Calculations on the etch step (*O)Si(CH3)3 + HF(g) + HF(g) → (*O)SiF(CH3)2 + CH4(g) + HF(g) (HF replacing CH3, with a second HF as the proton's relay) on silylated alpha-cristobalite SiO2 (101) surface, 2.4 O-SiMe3 and 2.4 OH per square nanometer (surface area of 1.63 nm² per cell) with rev-vdW-DF2//r2SCAN+rVV10 (remark: r2SCAN+rVV10 missed its lab check on barriers; a higher saddle may lie on the way) yield an activation energy Ea, referenced to the adsorbed state of 1.80 eV, a ΔETS (relative to the separated reactants) of 0.46 eV, a reverse reaction barrier with the products still adsorbed of 2.58 eV and a max_(i<j) (Ej − Ei) along the reaction path, including desorption of 1.80 eV.